DFT results

PET-OMat-S (machine-learned potential) gives orthorhombic Ag2SnTiTe4 in #42 a shear modulus (Hill average) of 4.53 GPa, a Young's modulus (Hill average) of 12.92 GPa, a Poisson's ratio (Hill average) of 0.426, a longitudinal speed of sound in a polycrystal of 2.567 km/s, a transverse speed of sound in a polycrystal of 0.920 km/s and an elastic Debye temperature of 95.46 K.
SevenNet-l3i5 (machine-learned potential) gives tetragonal Ga2CS in #122 (at the lattice parameters of Al2CS) a shear modulus (Hill average) of 43.50 GPa, a Young's modulus (Hill average) of 115.5 GPa, an elastic constant C11 of 148.9 GPa, an elastic constant C12 of 100.1 GPa, an elastic constant C13 of 93.74 GPa and an elastic constant C33 of 132.9 GPa.
PET-MAD-S 1.6 (machine-learned potential) predicts that Ti2Si2MoC5 in P3m1 (P3m1 order with 12% unlike pairs) has a shear modulus (Hill average) of 85.68 GPa, a Young's modulus (Hill average) of 222.7 GPa, an elastic constant C11 of 312.3 GPa, an elastic constant C12 of 98.08 GPa, an elastic constant C13 of 133.0 GPa and an elastic constant C33 of 316.0 GPa.
DFT-PBEsol gives tetragonal Y2Pb in #129 a shear modulus (Hill average) of 36.06 GPa, a Young's modulus (Hill average) of 89.75 GPa, an elastic constant C11 of 90.19 GPa, an elastic constant C12 of 44.29 GPa, an elastic constant C13 of 31.31 GPa and an elastic constant C33 of 136.4 GPa.
PET-OMat-S (machine-learned potential) gives tetragonal Rb3MnCl5 in #140 a shear modulus (Hill average) of 6.29 GPa, a Young's modulus (Hill average) of 16.11 GPa, an elastic constant C11 of 17.10 GPa, an elastic constant C12 of 8.02 GPa, an elastic constant C13 of 10.17 GPa and an elastic constant C33 of 19.97 GPa.
PET-OMat-S (machine-learned potential) predicts that rhombohedral Na2InBiCl6 in #146 has a shear modulus (Hill average) of 5.82 GPa, a Young's modulus (Hill average) of 15.66 GPa, an elastic constant C11 of 25.40 GPa, an elastic constant C12 of 14.76 GPa, an elastic constant C13 of 12.75 GPa and an elastic constant C33 of 22.34 GPa.
MACE-MPA-0 (machine-learned potential) gives monoclinic Cu2Co2Al7 in #12 a shear modulus (Hill average) of 58.64 GPa, a Young's modulus (Hill average) of 151.4 GPa, a Poisson's ratio (Hill average) of 0.291, a longitudinal speed of sound in a polycrystal of 6.415 km/s, a transverse speed of sound in a polycrystal of 3.482 km/s and an elastic Debye temperature of 485.2 K.
PET-OMat-S (machine-learned potential) predicts that cubic Cr4AgCdSe8 in #216 has a shear modulus (Hill average) of 21.03 GPa, a Young's modulus (Hill average) of 56.89 GPa, an elastic constant C11 of 86.63 GPa, an elastic constant C12 of 52.97 GPa, an elastic constant C44 of 24.42 GPa and a Poisson's ratio (Hill average) of 0.352.
MACE-MPA-0 (machine-learned potential) predicts that rhombohedral Rh3Li2 in #166 has a shear modulus (Hill average) of 22.42 GPa, a Young's modulus (Hill average) of 62.28 GPa, an elastic constant C11 of 212.1 GPa, an elastic constant C12 of 75.99 GPa, an elastic constant C13 of 35.13 GPa and an elastic constant C33 of 148.5 GPa.
MACE-MPA-0 (machine-learned potential) predicts that VMnGa in I4mm has a shear modulus (Hill average) of 83.35 GPa, a Young's modulus (Hill average) of 210.1 GPa, an elastic constant C11 of 231.3 GPa, an elastic constant C12 of 107.0 GPa, an elastic constant C13 of 100.9 GPa and an elastic constant C33 of 233.2 GPa.
MACE-MPA-0+D3(BJ) (machine-learned potential) gives SrCa2Al4O9 in R32 a shear modulus (Hill average) of 68.82 GPa, a Young's modulus (Hill average) of 180.9 GPa, an elastic constant C11 of 351.1 GPa, an elastic constant C12 of 109.7 GPa, an elastic constant C13 of 26.45 GPa and an elastic constant C33 of 432.8 GPa.
Experimentally, SrZrO3 (perovskite, Pnma) has a Young's modulus of 170 GPa. rigid-ion Morse (force field) gives rhombohedral SrZrO3 in #148 a shear modulus (Hill average) of 48.34 GPa, a Young's modulus (Hill average) of 127.1 GPa, an elastic constant C11 of 208.6 GPa, an elastic constant C12 of 105.8 GPa, an elastic constant C13 of 73.41 GPa and an elastic constant C33 of 141.7 GPa.